We ran HSEsol on TiO$_{2}$ in P3$_{1}$21, No. 152 (+1.6% axial strain along [1$\bar{1}$00] at fixed cross-section) and found that its theoretical band gap is 4.88 eV. Experimentally, TiO2 (TiO2(B)) has a band gap of 3.0 eV (n-type).
When Co$_{2}$InSb in P2$_{1}$, No. 4 is calculated with GGA-PBE, the theoretical band gap is 0.00 eV.
We ran r²SCAN+rVV10 on GaAlNP in P3m1, No. 156 (ε$_{biax}$ = -2% in the (10$\bar{1}$0) plane) and found that its theoretical band gap is 0.00 eV.
We ran PBE0@PBE on PbGe$_{2}$SiS$_{5}$ in Cm, No. 8 and found that its theoretical band gap is 1.85 eV.
We ran PBE+U on Li$_{4}$TiO$_{4}$ in Cmcm, No. 63 (-0.5% axial strain in the [001] direction) and found that its theoretical band gap is 5.02 eV.
When BeSO4 in I-4 is calculated with HSE06@PBE, the theoretical band gap is 9.07 eV.
When Hf3Zr3CN5 in P2/m is calculated with GGA-PBEsol, the theoretical band gap is 0.00 eV.
When InAlSb$_{2}$ in P$\bar{4}$m2, No. 115 (at p = 2 GPa) is calculated with r²SCAN+D3(BJ), the theoretical band gap is 1.09 eV.